First-principles data

* α-gallium oxide: RPBE calculated minimum direct band gap 3.103 eV [lab value: smallest direct gap 5.32 eV (corundum)]
* CoMnNi2 (space group C2/m, #12): SevenNet-l3i5 (machine-learned potential) Hill-averaged shear modulus GH 89.55 GPa, VRH-averaged elastic modulus E 226.8 GPa, polycrystalline Poisson's ratio ν (Hill average) 0.267, longitudinal sound speed in the polycrystalline material 5.673 km/s, transverse sound velocity vt of the polycrystalline aggregate 3.200 km/s, elastic Debye temperature θD 476.8 K
* MnTe2Zn (space group P-3m1, #164): HSE06 hybrid DFT (remark: not the ground state) largest atomic spin magnetic moment 4.407 μB
* PtSi5W2 (space group P4/mmm, #123): DFT (PBEsol) N(E) within ~0.2 eV of EF 0.705 states/eV per atom
* Al2NbO8Ta (space group Cm, #8), under biaxial strain of +1.2% in the (001) plane: DFT (PBEsol) lattice constant a 12.30 Å, b-axis length 3.820 Å, unit-cell edge length c 6.425 Å, mass density 5.271 g/cm^3, mean NN distance 1.874 Å, d_min(Ta–first shell) 1.810 Å
* Cu2NiSn (space group Cmcm, #63), under biaxial strain of -0.5% in the (001) plane: DFT (PBEsol) N(E) within ~0.2 eV of EF 0.450 states/eV per atom
* Si7Sn (space group P-43m, #215), fixed GeSi7 cell: DFT (PBE) (remark: doubtful: the gap is so narrow that the bands may be crossed or inverted) calculated E_gap 0.1 eV
* AsCrP2TaW (space group Cm, #8): MACE-MPA-0 (machine-learned potential) (remark: without LO-TO splitting) maximum zone-center phonon frequency (no LO-TO splitting) 311 cm^-1
* Mo2TaW3 (space group Amm2, #38), +2.25% [100]/[001] shear strain: EAM (force field) strain energy 3.279 meV/atom, shearing stress 2.902 GPa
* hafnium silicate (space group Ima2, #46): DFT (PBE) (remark: doubtful) hole eff. mass (directional harmonic avg.) 2.198 m_0
* ReS4W (space group P-6m2, #187): rSCAN magnetization M 0.2 μ_B/atom
* BaO6PbTi2 (space group P4mm, #99): SevenNet-l3i5+D3(BJ) (machine-learned potential) mean atomic volume 13 A^3/atom
* FeO3V (space group R3, #146), fixed CrFeO3 cell: DFT (PBEsol) N(E) within ~0.2 eV of EF 0.943 states/eV per atom, largest atomic spin magnetic moment 3.460 μB
* NbO4Ta (space group Cmmm, #65), at 2 GPa: DFT (PBE) lattice constant a 7.018 Å, b-axis length 7.011 Å, unit-cell edge length c 2.904 Å, mass density 7.853 g/cm^3, mean NN distance 2.024 Å, avg. NN distance at the Ta site (6 neighbors) 2.044 Å
* ReS8V2W (space group Pmm2, #25): r²SCAN+D3(BJ) mean atomic volume 17 A^3/atom
* AsGaInP (space group R3m, #160), -0.75% axial strain in the [0001] direction: r2SCAN meta-GGA mean atomic volume 24 A^3/atom